First-principles data

Formula	Symmetry	Method	Mean atomic volume [Å³/atom]
Ba2Gd5Sb5Te2	I4/mmm	r²SCAN	34.3
Zr2NiN (zirconium nickel nitride)	Cmcm	r²SCAN	14.5
TiAl3-type InPd3	I4/mmm	r²SCAN+rVV10	15.8
MgTa2N4	R-3	r²SCAN	15.4
Ag7V8O24 (silver vanadium oxide)	C2	r²SCAN	14.5
B8F32GdLiMg2	C2/m	r²SCAN+rVV10	11.2
Ti9Pt7N2	Pm-3m	GGA-PBEsol	14.0
MoO6Te	P-1	r²SCAN	12.1
MnGa3 intermetallic	P42/mnm	r²SCAN	16.6
TiOs3Al2 intermetallic	P-3m1	r²SCAN	13.8
ordered Ba0.5Sr0.5O2	C2/m	r²SCAN	15.2
ClO9Pb2Sb3	R-3	HSE06+D3	16.3
HfSeSi5Zr3	Cmcm	r²SCAN	17.5
VMo2B4	Immm	r²SCAN	9.2
Al2SnTe (aluminum tin telluride)	I-42d	HSEsol	29.6
Ba3SnS5	P4/ncc	r²SCAN	29.3
Ag4HgCdGe2S8	P-4	r²SCAN	23.1
KV2O5 (potassium vanadium oxide)	P21/m	GGA-PBEsol	17.0
F2O4SnTe	P21/c	r²SCAN+rVV10	11.8
Cl8GeH8S8Zn7	P1	r²SCAN	20.7
LaCeO2 (lanthanum cerium oxide)	R-3m	r²SCAN	16.4
Cu3Au4Al7O14 (copper gold aluminum oxide)	R-3m	r²SCAN	10.6
HfZr2Si (hafnium zirconium silicide)	P42/n	r²SCAN	20.4
BaW3ReN5 (barium tungsten rhenium nitride)	P4mm	r²SCAN+rVV10	13.2
Hf2Ti2RuIr3 intermetallic	Amm2	OFR2	16.1
Ga3GeS4	P3m1	r²SCAN	23.1
CsCuLa2Se3Te	Cmcm	r²SCAN+rVV10	31.5
Al5Lu5MgO18Si	P-1	r²SCAN	9.7
HfV7S14 (hafnium vanadium sulfide)	P-3	r²SCAN	18.6
SrPdSe	F-43m	r²SCAN	24.4
Sr5O4 (strontium oxide)	R-3m	r²SCAN+rVV10	20.0
Co3Ni4Ga5	P3m1	r²SCAN	11.6